Simulation summary

Cs2RbAg2GaS4 (space group P2_1/c) | DFT-HSE06 | theoretical bandgap energy 3.02 eV
VS (space group P6_3/mmc) | DFT-r2SCAN | incompressibility 97 GPa
Tl4(TeO3)3 (space group P3_1), temperature: 300 | Boltzmann equation in r2SCAN | average frequency-normalised phonon linewidth at 300 K (Boltzmann transport, r2SCAN) 21.27 %
wurtzite-kesterite Ag2ZnSnS4 | DFT-r2SCAN | formation energy from the elements -0.50 eV/atom
Ba2SiSb4 (space group Cm) | DFT-r2SCAN | formation energy from the elements -0.62 eV/atom
SrCuZnAl3 (space group P-6m2) | DFT-PBEsol | rigidity modulus 47 GPa | Young's modulus E 116 GPa
Mg7Ti9N16 (space group P2/m) | DFT-r2SCAN | incompressibility 230 GPa
V2WRe (space group Fm-3m) | DFT-r2SCAN | formation energy from the elements -0.29 eV/atom
InAs (space group Pbca), temperature: 300, grain: 50 | Boltzmann equation in PET-MAD, on a structure that the potential relaxed and DFT didn't | average lattice thermal conductivity at 300 K for a grain size of 50 nm (BTE, machine-learning potential) 2.73 W m-1 K-1
SrLaRh2O6 (space group Pmn2_1) | DFT-r2SCAN | volumetric mass density 7.12 g/cc | E_hull (compound itself excluded from the hull) 2 meV per atom | cohesion energy 5.49 eV/atom | N(EF) 0.39 per eV per atom
Ti2Ge2N5 (space group P-3m1), spin-orbit: if heavy | DFT-r2SCAN | phonon-limited resistivity at 300 K along the most conductive direction (r2SCAN, with any spin-orbit correction) 72.00 μΩ·cm | r2SCAN electrical resistivity anisotropy ratio (max/min, including any SOC correction) 352.82 | r2SCAN Ziman electron-phonon resistivity at 77 K, SOC-corrected where applicable 9.42 μΩ·cm | phonon-limited TCR at 300 K 0.425 % per K | τ_Drude (300 K, r2SCAN, SOC-corrected where applicable) 5.4 fs | bare plasma frequency from the r2SCAN functional, after any correction for spin-orbit effects 2.90 eV
K2ZnV2O7 (space group P4_2/mnm) | r2SCAN+U | rigidity modulus 18 GPa | Young's modulus E 47 GPa
Y4ZrRuRhN (space group C2), (111) slab | DFT-PBEsol | E_surf 1.42 J/m²
FeF3 (space group Fd-3m) | r2SCAN+U | magnetization M 0.00 μ_B/atom
KInSn2Ge3 (space group Cmc2_1) | DFT-r2SCAN | theoretical bandgap energy 0.00 eV
InSiSe (space group R-3m) | DFT-r2SCAN | magnetization M 0.00 μ_B/atom
Li4UO5 (space group I4/m) | DFT-r2SCAN | volumetric mass density 5.78 g/cc | E_hull (compound itself excluded from the hull) -21 meV per atom | cohesion energy 5.31 eV/atom
Pt3Zn2Te (space group I4/mmm), spin-orbit: if heavy | the Boltzmann equation for a metal (r2SCAN, scaled by Ziman's formula, with PBEsol's spin-orbit correction) | r2SCAN Ziman electron-phonon resistivity at 77 K, SOC-corrected where applicable 15.55 μΩ·cm
BeGaBO4 (space group R-3), (21-31) slab | DFT-r2SCAN | E_surf 1.09 J/m²
Bi4Sc2In6Ga4O21 (space group Cm), wavelength: 633, thickness: 10 | DFT-r2SCAN | variation of reflectance R with polarisation at 633 nm 14 points | mean absorption cross section per unit volume of a small sphere in water at wavelengths from 400 to 700 nm 14.4 μm² per μm³ | mean absorption cross section per unit volume of a small sphere in water at wavelengths from 700 to 1350 nm 30.4 μm² per μm³ | mean imaginary relative permittivity ε″ due to interband transitions in the 800–2500 nm range 0.9
BaCu2O4 (space group C2/m), temperature: 300 | DFT-HSE06 | phonon thermal conductivity along c at 300 K from Boltzmann transport calculations with the HSE06 hybrid functional 1.84 W m-1 K-1
PbBi6O12 (space group P-1) | DFT-r2SCAN | κph,a (300 K, r2SCAN BTE) 1.02 W m-1 K-1 | lattice thermal cond. κ_latt ∥ b (T = 300 K, r2SCAN, Boltzmann eq.) 1.14 W m-1 K-1 | c-axis lattice thermal conductivity at 300 K from the Boltzmann transport equation with r2SCAN 0.96 W m-1 K-1 | κ-weighted median phonon MFP (r2SCAN, BTE, 300 K) 11.9 nm | isotopically pure average lattice thermal conductivity at 300 K (r2SCAN, BTE) 1.05 W m-1 K-1 | four-phonon contribution to the total scattering rate of heat-carrying phonons at 300 K (BTE, r2SCAN) 10.7 %
Nb2Mo2C3 (space group C2/m) | DFT-r2SCAN | volumetric mass density 8.10 g/cc | E_hull (compound itself excluded from the hull) 41 meV per atom | cohesion energy 7.10 eV/atom | N(EF) 0.47 per eV per atom
Sc4ZrAu5 (space group P4/m) | DFT-r2SCAN | N(EF) 0.62 per eV per atom
gamma-Sb2O3 | r2SCAN, an upper bound | ferroelectric double-well depth 0.0 meV per atom | polarisation reversal barrier 0.0 meV per atom
YPt2CdBi2 (space group I-42d) | r2SCAN+rVV10 | rigidity modulus 35 GPa | Young's modulus E 94 GPa
Ba3Sb (space group C2/m), (100) slab | r2SCAN+rVV10 | E_surf 0.41 J/m²
Li2CaGe2Te4 (space group R-3m) | r2SCAN+rVV10 | magnetization M 0.00 μ_B/atom
Pd2Pb5Te2 (space group R-3m), (0001) surface | r2SCAN+rVV10 | E_surf 0.55 J/m²
Ta4Co4AlGe3 (space group P-43m) | DFT-r2SCAN | magnetization M 0.00 μ_B/atom
AlSi2P (space group R3m), carriers: electrons | a model fitted to full electron-phonon transport (PBEsol, on bands fitted to HSE06's) (remark: not converged) | optimal orientation-averaged n-type S²σ from a model fitted to full e-ph matrix elements 65 μW/(cm K²)
Ca2(O2)F2 (space group P63/mmc) | BSE on r2SCAN | X-ray linear dichroism (XLD) at the oxygen K edge 16.54 Mb | Bethe-Salpeter exciton binding energy Eb of the first O 1s absorption peak 5.6 eV